Calculated properties

crystal	case	functional	remark	result
single Fe adatom on α-cristobalite SiO2(101) with 4.9 single silanols per nm²	unreacted with the surface	rev-vdW-DF2	the same calculation in r2SCAN+rVV10 missed its lab check	energy gain on adsorption of an isolated atom, E(slab) + E(free atom) − E(adatom/slab) 0.66 eV
adsorbate-free monoclinic HfO2(-111)	band of the C-H stretch of CH3 bonded to Si (one mode per cell) at the reacting site after the step SiMe3Cl → SiMe3* + Cl*, simulation cell of 1.3 nm²	r2SCAN+rVV10	the product may have lower forms	avg. bond length (stretching bonds) 1.096 Å; Cartesian harmonic force constant k coupling the two atoms along their bond 29.8 eV/Å²